First-principles data

- HfZrO4 (hafnium zirconate) (Pc), vacancy-silicon pair (V_O–Si_Hf), O site, CN = 2 Hf + 1 Zr, ⟨d⟩ = 2.11 Å, M = 0 μB (q = 0) and 1 μB (q = -1), metastable geometry for q = 0: DD-r2SCAN + one-dimensional multiphonon theory with HSE06 coupling (remark: one vibration describes it poorly; from an extrapolated curve; near or past the s-wave limit, so it only shows fast capture; such values missed their lab check badly, and real capture can be far faster) direct multiphonon capture cross-section at 300 K (electron capture at charge 0) 5.6e-14 cm²
- reaction Ru(CH2CHCHCH2)(PhEt)* → Ru(cyclo[C(CH2CH2)CHCHCHCHCH])(CH2CHCHCH2)* + H* on Ru(10-15) precovered with 11.8 H per nm², 1.69 nm² cell, PhEt: ethylbenzene: optB88-vdW//rev-vdW-DF2 (remark: the same calculation in rev-vdW-DF2 missed its lab check on clean surfaces' barriers) energy of the transition state relative to the gas-phase reactant -1.59 eV
- tetragonal HfO2:Sc,W (P42/nmc, 12.5% Sc and 6.25% W relative to all cations), zero pressure, one Hf26Sc4W2O64 SQS: r2SCAN+rVV10 (remark: this method missed its lab check; the tetragonal cell is distorted, and is tetragonal only on average; the atoms moved further after the cell was relaxed, which leaves some stress) mean static permittivity (at fixed strain) 32.0, lowest principal static permittivity (at fixed strain) 21.9, middle principal static permittivity (at fixed strain) 36.2, highest principal static permittivity (at fixed strain) 38.0
- unsupported 6-cation-layer Hf0.5Zr0.5O2 (-111) slab cleaved from the monoclinic P21/c phase, Hf and Zr in alternate planes, 2×1 cell, bare, doped with 1 Si for Hf per 88 Å² cell, dopants in the second cation layer: r2SCAN+rVV10 (remark: not checked against measurements) solution energy (taking up α-cristobalite and giving off monoclinic HfO2) 2.165 eV per Si, change on doping in the vacuum-level step (face near the dopants minus far face) -0.17 eV
- the reaction O3* → O2* + O* on Ir(211) precovered with 9.1 O per nm², 1.09 nm² cell: optB88-vdW//rev-vdW-DF2 (remark: the same calculation in rev-vdW-DF2 missed its lab check on clean surfaces' barriers; the layer rearranges into a higher form than its reference, and a lower one may exist; the layer has a lower arrangement that the search missed; the search may have missed a lower arrangement of the layer; no saddle, as the path falls straight to the products) energy of the proposed path's top above the separately adsorbed products 2.60 eV
- monoclinic HfO2, space group P21/c, doped with indium (6.25% of cation sites) and containing 1.56% compensating oxygen vacancies, in-plane lattice fixed to the polar phase's (111) plane at +2% biaxial strain, most stable orientation of this phase, one Hf30In2O63 special quasirandom structure: LDA (remark: not checked against measurements) energy relative to the polar Pca21 film -13.3 meV per formula unit
- amorphous InGaO_x (In/Ga = 1/2), Ga atom (bonded to 4 O; 3.37 Å from the defect) at interstitial H (charge -1; as H on metal; nearest metals Ga at 1.5 Å, Ga at 2.8 Å, Ga at 3.0 Å, Ga at 3.3 Å and In at 3.4 Å): HSE06 on r2SCAN geometries (remark: such values missed their lab check; a learned potential made the glass; usually not the lowest form at this charge; the sign means little, as η is near 1) quadrupole coupling C_Q of ⁷¹Ga 16.0 MHz
- amorphous InGaZnO4 with an OH coverage of 6.9 nm⁻², etch step *Zn + *OH + HF(g) + NH3(g) → *Zn-F + H2O(g) + NH3(g) (HF turning OH into H2O, with NH3 as the proton's relay, with its F going to Zn), lateral cell area of 1.16 nm²: r2SCAN+rVV10 (remark: not checked against measurements; a better way to the gas may need less; one patch of a glass that a learned potential made; the product is barely a minimum; the surface is metastable, as it has a lower form) desorption energy of both gaseous products 2.05 eV
- hydroxylated monoclinic HfO2(-111) surface (2.3 terminal OH/nm², 2.3 bridging OH/nm²), N atom (bonded to 2 H and C, and to Hf of the surface; donating an H bond to O) of intact adsorbed MeNH2, coverage 0.76 × 10¹⁴ cm⁻²: r2SCAN+rVV10 shortest bond length N-H 1.02 Å, longest bond length N-H 1.03 Å, bond length N-C 1.47 Å, bond length N-Hf (to the surface) 2.35 Å, hydrogen-bond length from H to its acceptor (donated to O) 1.90 Å, height above the adsorbate-free surface's top heavy atom 0.5 Å
- amorphous Sc2O3, one Ar atom, at one cell's lowest site, centred 2.34 Å from the nearest atom of the undisturbed glass, closest contact Ar to Sc 2.56 Å, at rest: r2SCAN+rVV10 (remark: a learned potential made the glass) harmonic wavenumber of the guest with the glass held still (highest mode) 260 cm-1, harmonic wavenumber of the guest with the glass held still (2nd highest mode) 200 cm-1, harmonic wavenumber of the guest with the glass held still (3rd highest mode) 140 cm-1
- rhombohedral barium titanium oxide, niobium atom occupying a barium lattice site (Nb_Ba): G₀W₀@r2SCAN + r2SCAN relaxation energies (remark: less sure for a partly filled d or f shell; the host's gap is unsure; not converged with the cell's size; not checked against measurements) transition level above valence band (+3/+2) 2.51 eV
- wurtzite ZnO (P63mc), interstitial Fe, charge +3, 5 unpaired electrons, no free-carrier scattering, 1e20 defects/cm³, averaged over directions: HSE06 (partly with r2SCAN force constants) + T-matrix and Boltzmann transport (remark: the same calculation in r2SCAN missed its lab check on dopants that give free carriers; the defect's scattering is probably a little low; leaves out scattering by the defect's spin or reorientation) reduction of the lattice thermal conductivity at 300 K 59 %, added thermal resistivity at 300 K 27 m K/kW
- otherwise uncovered (110) surface of InAs, reaction SH* → S* + H* (decomposition of an adsorbed fragment; the group's H moves to a surface As atom that is three or more bonds from its site, and its S atom bonds to a surface In atom that is two bonds from its site) at two bonded surface atoms (In-SH and As-H), 1.57 nm² slab cell: transition-state theory on RPBE//r2SCAN+rVV10 (remark: r2SCAN+rVV10 missed its lab check on barriers) log10 of the rate constant of crossing the barrier in s⁻¹ (400 °C) 4.5, log10 of the rate constant of crossing the barrier in s⁻¹ (550 °C) 5.8, log10 of the rate constant of crossing the barrier in s⁻¹ (700 °C) 6.6
- Al solutes at the symmetric Σ3 (111)[1-10] tilt boundary in bcc W, dopant on W site, 2.87 dopant atoms/nm²: PBEsol with spin–orbit coupling + Landauer transport (remark: the same calculation in r2SCAN missed its lab check on pure metals' clean boundaries; the functionals differ widely on the added resistance; may not be converged) specific resistance added to the clean boundary's 0.43 fΩ m², specific resistance 1.88 fΩ m², mean electron reflection probability 59.8 %, Landauer conductance per area 0.3185 ×10¹⁵ S/m²
- Q³ α-cristobalite SiO2(101) surface (4.9 SiOH nm⁻²), those unreacted O-H bonds that were held in place (5 per cell) around the step Hf-O-H* + SiH3(NiPr2) → Hf-O-SiH3* + HNiPr2 (earlier: HfCl4 binds at O-H and loses Cl as HCl, then H2O replaces the grafted group's Cl with OH, releasing HCl (three times)), lateral cell size 1.6 nm²: finite-field PBEsol (remark: not checked against measurements; the product may have lower forms; each bond is taken as a local mode) summed infrared intensity of their stretches (after the step, field normal to the surface) 278 km/mol
- 4H-carborundum (P63mc), fluorine-beryllium pair (F_i–Be_Si), 4H polytype, charge 0, Cs symmetry, local vibrational mode: the only one: RPBE at r2SCAN's lattice (remark: may lie within the host's longitudinal optical band) harmonic wavenumber 977 cm-1
- the intermediate in the aqueous cleavage of the Si-O bond of Si(C2H5)(CH3)2-OSiH3 (a cluster model of a silylated oxide or low-k film) by HF2⁻, 3 further explicit waters, etchant at 1 mol/L, associative path; at this point: adduct: B3LYP-D4/C-PCM Si-O distance (bond to the leaving group) 1.882 Å, Si-F distance (new bond) 1.982 Å, angle between the new bond and the bond to the leaving group 177 degrees
- the aqueous cleavage of the Zr-O bond of ZrF3-OZr(OH)3 (a cluster model of ZrO2) by HF, 3 further explicit waters, etchant at 1 mol/L, a path on which the metal first binds the new group: PBE0-D3(BJ)/SMD//B3LYP-D4 (remark: this method missed its lab check; includes the metal's uptake of water; the metal may hold too few waters; forms with a further bridge, which can be much lower, were left out) Gibbs energy of the product complex relative to the separated reactants (25 °C) -86.1 kJ/mol
- GaN(10-10), with one F on each top Ga and one H on each top N, Hf atom (in Cl4Hf; bonded to 4 Cl, and to 2 F of the surface) of reacted HfCl4 (turned into Cl4FHf (with F from the slab, on F and Ga)), coverage 1.01 × 10¹⁴ cm⁻²: r2SCAN on r2SCAN+rVV10 geometries (remark: other products may be lower) Bader charge of Hf (ground state) 2.48 e, Bader charge of Hf (with the core hole, counting its charge) 2.54 e, adsorbate's gain of Bader electrons with the core hole (which overstates the charge transfer) 0.24
- amorphous In-Ga-Zn-O (In:Ga:Zn = 2:3:1), O atom (bonded to 2 Ga and 1 Zn; 2.51 Å from the defect) at an O vacancy holding two H (charge 0; as two H on metals; the missing O was bonded to 1 In, 2 Ga and 1 Zn; nearest metals Ga at 2.0 Å, Ga at 2.2 Å, In at 2.3 Å, Zn at 2.8 Å and Ga at 3.4 Å): r2SCAN (remark: not checked against measurements; a learned potential made the glass; with the core hole its sign may differ) initial-state O 1s binding-energy shift (relative to its element's mean in the defect-free film) -0.21 eV, initial-state O 1s binding-energy shift (relative to the same atom without the defect) -0.31 eV
- WBr5* → WBr4* + Br* on tetragonal WSi2(112), Si-terminated, 4.8 CH3 nm⁻² precoverage, simulation cell of 1.24 nm² in the surface plane: RPBE//rev-vdW-DF2 (remark: the surface itself rearranges; the layer rearranges into a higher form than its reference, and a lower one may exist) energy of the transition state less that on the clean surface, both relative to the gas 4.56 eV
- amorphous GeS2, reaction Ge-S + NH3 → Ge-NH2 + H-S of one molecule with one Ge-S bond, at one 2.15 Å bond picked for a low transition state, with the attacked Ge bonded to 3 S, and the leaving S to 2 Ge at an angle of 105° to the bond: PBE0-D3(BJ) on r2SCAN+rVV10 geometries (remark: a learned potential made the glass; the highest of 2 saddles) computed gap of the cell at Γ (at the transition state) 3.01 eV
- amorphous In-Zn oxide (In:Zn = 1:5), Zn atom (bonded to 4 O; 3.05 Å from the defect) at interstitial H (charge -1; as a hydroxyl; nearest metals Zn at 2.4 Å, Zn at 2.5 Å, Zn at 2.7 Å, Zn at 2.8 Å and In at 2.8 Å): r2SCAN (remark: not checked against measurements; a learned potential made the glass; it may ionize in a larger cell; metals trap two of the electrons, and in HSE06 such forms are almost never as stable as charge +1; includes a lasting rearrangement of the glass; without the cell's charged background, about 0.2 eV higher per unit of positive charge; with the core hole its sign may differ) initial-state Zn 1s binding-energy shift (relative to its element's mean in the defect-free film) -0.11 eV, initial-state Zn 1s binding-energy shift (relative to the same atom without the defect) 0.01 eV
- reaction Mo(CH2CHCH2)Cp(CO)2* + H* → Mo(CH2CHCH2)(CO)2* + CpH* on Mo(321): harmonic transition-state theory on RPBE//rev-vdW-DF2 (remark: an adsorbate's ring lies on the surface, and has nearly left its metal; the barrier may be far too high, as the path may not begin at the reactant's lowest pose; only an estimate, as no saddle converged) log10 of the forward rate constant in s⁻¹ (200 °C, per site at unit coverages) 0.6, log10 of the forward rate constant in s⁻¹ (300 °C, per site at unit coverages) 2.8, log10 of the forward rate constant in s⁻¹ (400 °C, per site at unit coverages) 4.4
- near-interfacial V_O defect with one S atom added, a-SiO2 on a-InGaZnO4, model #2, 0.4 Å into the a-SiO2 from interface 1: HSE06 (remark: one site in one model; the defect moves or rebonds away from this site) intrinsic atomic orbital (IAO) charge of the S atom (charge state +2) 0.03 e
- hexagonal lanthanum(III) oxide, vacancy-fluorine pair (V_La–F_O), charge -3, spin 1/2, on the O site with 4 La at a mean 2.39 Å, about Cs symmetry, nucleus: La with 7 O at 2.37 to 2.80 Å, 3.86 Å from the atom with the most spin: HSE06 (remark: hardly checked against measurements for such a metal; the orbital term is left out, and may be large; the isotropic part lacks core polarization) principal ¹³⁹La hyperfine value (smallest in size) -2.39 MHz, principal ¹³⁹La hyperfine value (middle in size) -13.7 MHz, principal ¹³⁹La hyperfine value (largest in size) -15.6 MHz
- XeF2 adsorbed on fluorinated bixbyite In2O3(111), with 3.4 bridging F per nm², coverage 0.56 per nm², reacted: split into XeF (on O) and F (on In), 1 Xe-F bond opened: HSE06-D3//r2SCAN+rVV10 (remark: not checked against measurements; other products may be lower) reactive adsorption energy from the gas (negative if exothermic) -1.05 eV
- Si2N2O (Cmc21), cleavage on the (010) plane, sinoite structure, axes c < b < a, cut between atomic planes 1.37 Å apart, with N outermost on both sides: r2SCAN density of broken bonds 9.3 per nm², longitudinal elastic stiffness along the plane's normal 248 GPa
- β-Si3N4(0001) with 6.0 NH and 6.0 Si-H per nm², etch step (*N)2(*NH)SiH + HF(g) + HF(g) → (*N)2SiHF···*NH2 + HF(g) (HF adding across the Si-N back bond (to *NH), with a second HF as the proton's relay), periodic slab with a lateral area of 1.50 nm²: r2SCAN+rVV10 (remark: charges from the smooth valence density) Bader charge of the reacting Si atom at the transition state 2.97 e, Bader charge of the reacting N atom at the transition state -1.78 e
- the aqueous half-reaction [AsO2(HPO4)(OH)]²⁻ + 2 H⁺ + 2 e⁻ ⇌ [As(PO4)(OH)2]²⁻ + H2O, ligand, in any protonation state: phosphate: r2SCAN-D4/SMD//B3LYP-D4 with 12 explicit outer waters (remark: the method's mean absolute error on like measurements is 0.30 V) standard reduction potential vs SHE 0.32 V
- H-terminated Ge(111) (one H per top Ge) with 7.2 O per nm² adsorbed, lateral cell area of 1.25 nm²: r2SCAN+rVV10 (remark: from a provisional projection) mean O-Ge ICOHP (added O bonded to 1 Ge and 1 H) -7.05 eV, mean O-Ge bond order ICOBI (added O bonded to 1 Ge and 1 H) 0.81, mean O-H ICOHP (added O bonded to 1 Ge and 1 H) -9.11 eV, mean O-H bond order ICOBI (added O bonded to 1 Ge and 1 H) 0.81
- gaseous (SiF3)2O, name: hexafluorodisiloxane: binary-encounter-Bethe (BEB) theory on G0W0 levels//ωB97X-D3(BJ) (remark: not checked against measurements) electron-impact ionization rate coefficient (Maxwellian electrons, kT = 2 eV) 1.7e-17 m³/s, electron-impact ionization rate coefficient (Maxwellian electrons, kT = 3 eV) 3.6e-16 m³/s, electron-impact ionization rate coefficient (Maxwellian electrons, kT = 5 eV) 4.9e-15 m³/s, electron-impact ionization rate coefficient (Maxwellian electrons, kT = 10 eV) 4.5e-14 m³/s